BaSrHf2O6 (space group Pm) by PBEsol → highest zone-centre vibration of the computed cell 779.0 cm⁻¹
B3P2N (space group Cmcm) by GFN1-xTB (tight binding) → highest zone-centre vibration of the computed cell 1104 cm⁻¹
Zr4Au4Al3Ga (space group P-43m) by r2SCAN+D3(BJ)-ATM → highest zone-centre vibration of the computed cell 302.5 cm⁻¹, energy of mixing from ZrAuGa and ZrAuAl in the F-43m structure -0.280 meV/atom
W4Pt4Ag3Au (space group I4mm) by PET-MAD-S 1.6 (machine-learned potential) → highest zone-centre vibration of the computed cell 194.9 cm⁻¹, energy of mixing from WPtAg and WPtAu in the P4/nmm structure -6.561 meV/atom
Na5LiO6 (space group R32) by MACE-MPA-0+D3(BJ) (machine-learned potential) → highest zone-centre vibration of the computed cell 757.4 cm⁻¹
Sn2Pb2HgSe5 (space group Cm) by MACE-MPA-0 (machine-learned potential) → highest zone-centre vibration of the computed cell 140.1 cm⁻¹
Ca3NbVO8 (space group Cm) by CHGNet 0.3.0 (machine-learned potential) → highest zone-centre vibration of the computed cell 846.4 cm⁻¹
IrPt3B8 (space group Fmm2) by PET-OMAD-S (machine-learned potential) → highest zone-centre vibration of the computed cell 818.1 cm⁻¹
lithiotantite (LiTa3O8) by r2SCAN → highest zone-centre vibration of the computed cell 924.8 cm⁻¹
PbZn3SSe3 (space group Pmm2) by PBEsol → highest zone-centre vibration of the computed cell 285.2 cm⁻¹
Sn3SiSeO7 (space group C2) by MACE-MPA-0 (machine-learned potential) → highest zone-centre vibration of the computed cell 759.1 cm⁻¹
Bi4S3OTe2 (space group C222) by SevenNet-l3i5 (machine-learned potential) → highest zone-centre vibration of the computed cell 365.6 cm⁻¹
ordered Mg0.5Cd1.5Ge (space group Pn-3m) by PET-OMat-S (machine-learned potential) → highest zone-centre vibration of the computed cell 188.0 cm⁻¹, energy of mixing from Mg2Ge and Cd2Ge in the Fm-3m structure 5.487 meV/atom
Al5Ga3As6Sb2 (space group Cm) by MACE-MPA-0 (machine-learned potential) → highest zone-centre vibration of the computed cell 330.4 cm⁻¹, energy of mixing from Ga4As3Sb and Al4As3Sb in the Pm structure 1.848 meV/atom
Li4Ti4Pt4Al3Ga (space group I4mm) by PET-OMAD-S (machine-learned potential) → highest zone-centre vibration of the computed cell 451.9 cm⁻¹
Mg4TeS3O16 (space group P-43m) by SevenNet-l3i5 (machine-learned potential) → highest zone-centre vibration of the computed cell 1162 cm⁻¹